DFT results

With hybrid DFT (HSE06), we obtain for a neutral N vacancy defect (site 3 of 4) in Al6N4PSb (#8) (24-atom supercell) a density of states within about 0.4 eV of the Fermi energy of 0.094 states/eV per atom.

With vdW-DF-cx, we obtain for Ti incorporated on the Hf sublattice in Hf2NbC3 (#164) (1 of 8 replaced) a density of states within about 0.4 eV of the Fermi energy of 0.260 states/eV per atom.

With N12, we obtain for La3YSb4 (#65) a density of states within about 0.4 eV of the Fermi energy of 0.232 states/eV per atom.

With DFT (PBEsol), we obtain for MnCo2Bi3S6 (#12) a density of states within about 0.4 eV of the Fermi energy of 0.532 states/eV per atom, a spin polarisation in the vicinity of the Fermi level of -40.48 %, a Voigt–Reuss–Hill shear modulus of 17.04 GPa, a Hill-averaged Young's modulus of 48.06 GPa, a max. Γ phonon freq. (computed cell) of 344.8 1/cm and a maximum local spin moment of 2.203 Bohr magnetons.

Calculations on Ti9TaPd17 (I4mm) with DFT (r2SCAN) yield a density of states within about 0.4 eV of the Fermi energy of 0.668 states/eV per atom.

Calculations on Zr3RhGa5 (#157) with MGGAC yield a density of states within about 0.4 eV of the Fermi energy of 0.377 states/eV per atom.

With DFT (r2SCAN), we obtain for neutral antisite Co on the Sn sublattice (11-fold site) in Co5Ga3Sn2 (#11) (40-atom supercell) (remark: doubtful: the cells may be in different spin or electronic states, so their differences needn't come from the stated change) a density of states within about 0.4 eV of the Fermi energy of 0.705 states/eV per atom and a total magnetization of the cell of 22.77 Bohr magnetons.

With hybrid DFT (HSE06), we obtain for CaMg2Rh (#62) a density of states within about 0.4 eV of the Fermi energy of 0.397 states/eV per atom.

Calculations on neutral interstitial N in Zr4TiN5 (#87) (30-atom supercell) with hybrid DFT (HSE06) yield a density of states within about 0.4 eV of the Fermi energy of 0.278 states/eV per atom.

With DFT (r2SCAN), we obtain for PtSbTe (P213) a density of states within about 0.4 eV of the Fermi energy of 0.448 states/eV per atom.

With BLYP, we obtain for a neutral Hf vacancy defect (next to 3 N) in Hf8Ga2C3N3 (#164) (48-atom supercell) a density of states within about 0.4 eV of the Fermi energy of 0.261 states/eV per atom.

Calculations on Ge substituting for S in Cu3AsS4 (P-43m) (1 in 16) with DFT (r2SCAN) (remark: doubtful: the average over energy may be far from the value at the Fermi level itself, and can even change the other way) yield a density of states within about 0.4 eV of the Fermi energy of 0.363 states/eV per atom.

With r²SCAN+SOC, we obtain for HfSc5Ru8In2 (#10) a density of states within about 0.4 eV of the Fermi energy of 0.760 states/eV per atom.

Calculations on Zr3InC (#12) with DFT (PBEsol) yield a density of states within about 0.4 eV of the Fermi energy of 0.555 states/eV per atom.

Calculations on neutral interstitial As in Sc5TiAs6 (#12) (36-atom supercell) with hybrid DFT (HSE06) yield a density of states within about 0.4 eV of the Fermi energy of 0.269 states/eV per atom.

With hybrid DFT (HSE06), we obtain for a neutral Sc vacancy defect (8-fold site) in Sc6Zn5Si (#65) (36-atom supercell) a density of states within about 0.4 eV of the Fermi energy of 0.529 states/eV per atom.

With r²SCAN-L, we obtain for Sn incorporated on the Au sublattice in Ni4AuIn (#216) (1 of 4 replaced) (remark: not the ground state; doubtful) a density of states within about 0.4 eV of the Fermi energy of 1.102 states/eV per atom.

With v2-sregTM, we obtain for Ga2Al2N3P (R3m) a density of states within about 0.4 eV of the Fermi energy of 0.096 states/eV per atom.

With r²SCAN+rVV10, we obtain for Pt substituting for Pd in TiPdTe4 (P-3m1) (1 in 4) a density of states within about 0.4 eV of the Fermi energy of 0.562 states/eV per atom.

With DFT (r2SCAN), we obtain for Zr3CuN (#63) a density of states within about 0.4 eV of the Fermi energy of 0.627 states/eV per atom.

With HLE17, we obtain for Hf2TiAl3 (#194) a density of states within about 0.4 eV of the Fermi energy of 0.971 states/eV per atom.

With rev-vdW-DF2, we obtain for Pb incorporated on the Bi sublattice in Pd6CuBi (#123) (1 of 4 replaced) a density of states within about 0.4 eV of the Fermi energy of 0.942 states/eV per atom.

With BEEF-vdW, we obtain for Hf2Se3 (#9) a density of states within about 0.4 eV of the Fermi energy of 0.443 states/eV per atom.

With DFT (r2SCAN), we obtain for Pd substituting for Co in ScZrRuCo (F-43m) (1 in 8) a density of states within about 0.4 eV of the Fermi energy of 0.398 states/eV per atom, a spin polarisation in the vicinity of the Fermi level of 18.40 %, a total magnetization of the cell of 4.075 Bohr magnetons and a maximum local spin moment of 1.352 Bohr magnetons.

Calculations on a neutral O interstitial in AuHf (P4/nmm) (32-atom cell) with hybrid DFT (HSE06) yield a density of states within about 0.4 eV of the Fermi energy of 0.350 states/eV per atom.

With BEEF-vdW, we obtain for a neutral W vacancy defect (site 2 of 4) in VW7 (#123) (32-atom supercell) a density of states within about 0.4 eV of the Fermi energy of 0.516 states/eV per atom.

Calculations on BaLaTi2O5 (P4/mmm) with DFT (r2SCAN) yield a density of states within about 0.4 eV of the Fermi energy of 0.357 states/eV per atom.

With DFT (PBEsol), we obtain for Ti8NbWN10 (Cmmm) a density of states within about 0.4 eV of the Fermi energy of 0.436 states/eV per atom.

Calculations on a neutral Sr vacancy defect in SrAgIn2 (#63) (32-atom supercell) with DFT (r2SCAN) yield a density of states within about 0.4 eV of the Fermi energy of 0.390 states/eV per atom.

Calculations on Zr incorporated on the W sublattice in NbWMn4 (#216) (1 of 4 replaced) with DFT (r2SCAN) yield a density of states within about 0.4 eV of the Fermi energy of 0.921 states/eV per atom, a spin polarisation in the vicinity of the Fermi level of 38.02 % and a maximum local spin moment of 1.934 Bohr magnetons.

Calculations on In3N2P (#36) with DFT (r2SCAN) yield a density of states within about 0.4 eV of the Fermi energy of 0.051 states/eV per atom.

Calculations on Se incorporated on the O sublattice (next to 4 Sr) in Sr2Ru2O7 (#141) (1 of 28 replaced) with DFT (r2SCAN) (remark: doubtful) yield a density of states within about 0.4 eV of the Fermi energy of 0.281 states/eV per atom, a spin polarisation in the vicinity of the Fermi level of -39.87 %, a total magnetization of the cell of 9.912 Bohr magnetons and a maximum local spin moment of 1.534 Bohr magnetons.